Computed values

formula & space group & system & method & remark & result \\
\hline
hexagonal Mn3Ge & P63/mmc & -1.2% biaxial strain in the (11-20) plane & GGA-PBEsol & - & minimum optical phonon frequency ω_min at the Γ point (imaginary modes negative) 125.8 1/cm \\
Ba6InGaO10 & I-42m & +3% biaxial strain in the (001) plane & GGA-PBEsol & - & minimum optical phonon frequency ω_min at the Γ point (imaginary modes negative) -79.13 1/cm \\
In2Te5(I) & Cc & - & rVV10 & - & minimum optical phonon frequency ω_min at the Γ point (imaginary modes negative) 17.02 1/cm \\
monoclinic Cu2GeS3 & Cc & +1.6% uniaxial deformation along [001], cell otherwise fixed & PET-MAD-S 1.6 (machine-learned potential) & - & minimum optical phonon frequency ω_min at the Γ point (imaginary modes negative) 63.89 1/cm \\
FrLuSe2 & R-3m & (10-10) in-plane biaxial strain of +1.6%, no out-of-plane cell relaxation & r2SCAN meta-GGA & - & minimum optical phonon frequency ω_min at the Γ point (imaginary modes negative) 39.52 1/cm; average high-frequency dielectric constant 5.209; static refractive index n(0) averaged over directions 2.282 \\
K3RbS2 & P-4m2 & at 0.5 GPa & HSE06 hybrid DFT & - & minimum optical phonon frequency ω_min at the Γ point (imaginary modes negative) 67.14 1/cm \\
Sc3PdGa3Ge2 & P-62m & - & GGA-PBEsol & - & minimum optical phonon frequency ω_min at the Γ point (imaginary modes negative) 95.51 1/cm; basal-plane resistivity due to electron-phonon scattering at 300 K 45.78 μΩ cm; ρ_c (phonon-limited, 300 K) 69.73 μΩ cm; electron-phonon coupling strength λ 0.437; conduction-electron mean free path at 300 K 4.710 nm \\
Sb3Se2 & R-3m & with the lattice vectors of Sb3Te2 & WC & doubtful: it relaxed to a cell whose proportions differ from the given one's by over 8% & minimum optical phonon frequency ω_min at the Γ point (imaginary modes negative) 22.84 1/cm \\
ordered Ga0.5Al0.5Se & Pnma & - & r2SCAN meta-GGA & - & minimum optical phonon frequency ω_min at the Γ point (imaginary modes negative) 29.96 1/cm; lattice thermal conductivity at 300 K, averaged over x, y and z 1.870 W/(m·K); orientation-averaged phonon thermal conductivity at 300 K for isotopically pure material 1.885 W/(m·K) \\
RbNaMgO2 & C2/c & at 10 GPa & GGA-PBEsol & - & minimum optical phonon frequency ω_min at the Γ point (imaginary modes negative) 72.02 1/cm; average high-frequency dielectric constant 3.110; static refractive index n(0) averaged over directions 1.764 \\
MgSnO2 & I4mm & ε_biax = +1% in the (100) plane & PET-OMat-S+D3(BJ) (machine-learned potential) & - & minimum optical phonon frequency ω_min at the Γ point (imaginary modes negative) 203.2 1/cm \\
Tl2PtIBr5 & I4mm & - & GGA-PBEsol & - & minimum optical phonon frequency ω_min at the Γ point (imaginary modes negative) -25.39 1/cm \\
InB3Sb4 & Cm & - & r2SCAN meta-GGA & - & minimum optical phonon frequency ω_min at the Γ point (imaginary modes negative) 26.55 1/cm \\
Be2Hg4Se5Te & P3m1 & - & PET-OMAD-S (machine-learned potential) & - & minimum optical phonon frequency ω_min at the Γ point (imaginary modes negative) 15.65 1/cm \\
ScOBr & P4/nmm & - & GGA-PBEsol & - & minimum optical phonon frequency ω_min at the Γ point (imaginary modes negative) 44.64 1/cm; average high-frequency dielectric constant 4.681; static refractive index n(0) averaged over directions 2.163; birefringence (n_e − n_o) -0.319 \\
ordered InP0.2As0.6Sb0.2 & Imm2 & - & GGA-PBEsol & - & minimum optical phonon frequency ω_min at the Γ point (imaginary modes negative) 34.94 1/cm; lattice thermal conductivity at 300 K, averaged over x, y and z 10.22 W/(m·K); orientation-averaged phonon thermal conductivity at 300 K for isotopically pure material 10.24 W/(m·K) \\